First-principles data

With DFT (PBEsol), we obtain for a neutral copper vacancy (V_Cu) in Hf2Cu2Ga intermetallic (P4/mbm) (30-atom cell, from the pure elements) a formation energy of 1.24 eV.
With MACE-MPA-0 (machine-learned potential), we obtain for a neutral gallium vacancy (V_Ga) in Mn2ZnGa intermetallic (P4/mmm) (32-atom cell, from the pure elements) a formation energy of 2.10 eV.